DFT results

[PBEsol+DMFT] SrRuIrGa₂ intermetallic (I4̄m2): largest screened d-shell local moment in the paramagnetic phase = 0.215 μB, largest instantaneous d-shell moment m_inst = 1.475 μB, quasiparticle mass renormalization = 1.168
[HSE06 hybrid DFT] Ga₂AlP₃ (gallium aluminum phosphide) (P3m1): calculated Eg^dir = 2.870 eV
[r2SCAN meta-GGA] La2CuGaAl6 (P4mm): cell volume per atom = 20.1 Å³/atom
[BEEF-vdW] In3B3AlAs7 (R3m) (remark: doubtful: it includes the strain energy of another functional's geometry): formation energy from the elements = 0.19 eV/atom
[CHGNet 0.3.0 (machine-learned potential)] B2 NiAl (Pm-3m), +1.5% shear strain between [110] and [001]: frequency of the lowest Γ-point optical mode (negative values denote imaginary frequencies) = 129.2 cm⁻¹
[PBEsol+SOC] Al₄PAs₃ (P4̄m2): electron effective mass = 0.30 m_e
[r2SCAN meta-GGA] MgCuAgHfTe₄ (I4̄) (remark: doubtful): electron effective mass = 0.47 m_e
[r2SCAN meta-GGA] Fe₃CoPt₂ intermetallic (P4/mmm): net magnetization = 2.02 μ_B/atom
[r2SCAN meta-GGA] In₆PSb₂As₃ (C2): maximum zone-centre vibrational frequency of the computational cell = 290.6 cm⁻¹, ΔE_mix vs. C222 In₆PAs₅ and C222 In₆PSb₅ = 13.12 meV/atom
[DFT-LDA] Mn₂GaC (manganese gallium carbide) (C2/m) (remark: doubtful: it includes the strain energy of another functional's geometry): formation energy from the elements = -0.07 eV/atom
[DFT-LDA] InGa₅As₆ (indium gallium arsenide) (Pmm2) (remark: doubtful: it includes the strain energy of another functional's geometry): formation energy from the elements = -0.30 eV/atom
[r2SCAN+SOC] TiIr₂Ga intermetallic (I4/mmm): cell volume per atom = 14.3 Å³/atom
[PET-OMat-S+D3(BJ) (machine-learned potential)] LaAuSe₂ (lanthanum gold selenide) (Pnnm): cell volume per atom = 27.4 Å³/atom
[Stillinger-Weber (force field)] Cd3SeTe2 (I-4m2): cell volume per atom = 31.8 Å³/atom
[optPBE-vdW] K2N2F (C2/m): calculated band gap = 0.00 eV
[r2SCAN meta-GGA] Sn₂Ge₂STeSe₂ (Pm): reciprocal of the direction-averaged inverse hole effective mass = 1.376 m_e